First-principles data

When the Pb_Si defect in alpha-quartz SiO2 in P3221 (charge -1, spin 1/2, about C1 symmetry, nucleus: Pb with 4 O at 2.10 to 2.18 Å, part of the defect and with the most spin) is calculated with r2SCAN on HSE06 geometries (remark: the isotropic part lacks core polarization), the isotropic ²⁰⁷Pb hyperfine coupling a is 32222 MHz and the anisotropic ²⁰⁷Pb hyperfine constant b (A∥ = a + 2b) is 66.5 MHz.